Calculations on Co2Rh in I4/mmm, tetragonal with r²SCAN yield a ΔHf of -0.01 eV per atom. Calculations on D03 Fe3Ga in Fm-3m with r²SCAN yield a ΔHf of -0.06 eV per atom. With r²SCAN+rVV10, we obtain for CuSc2Te2F4 in Pmm2, orthorhombic a ΔHf of -2.75 eV per atom. With r²SCAN+U, we obtain for cupric molybdate-III a ΔHf of -1.56 eV per atom. Experimentally, it has a formation enthalpy of -225 kcal/mol (298 K). With r²SCAN, we obtain for La6TaWReO15 in Pmmm, orthorhombic (no spin) a ΔHf of -3.25 eV per atom. With r²SCAN, we obtain for Sc2InN3 in C2/m, monoclinic a ΔHf of -1.40 eV per atom. With r²SCAN, we obtain for Zn2TiMoN4 in P63/mmc, hexagonal a ΔHf of -0.68 eV per atom. Calculations on ZnFe4SiO8 in Imm2, orthorhombic with r²SCAN+U yield a ΔHf of -1.87 eV per atom.